DFT results

Crystal & System & Functional & Remark & Binding energy of 3 H relative to free atoms (positive = bound), in charge state 0 before and after [eV] & Binding energy (positive if bound) relative to 3 free H atoms (Fermi level at the VBM of β-Ga2O3) [eV] \\
\hline
Ga vacancy with added 3 H near the interface of amorphous Al2O3 on β-Ga2O3(-201) & 2.3 Å from interface 1 on the β-Ga$_{2}$O$_{3}$ side & r²SCAN & one site in one model; includes a wider rearrangement of the stack; not checked against measurements & 16.32 & 14.83 \\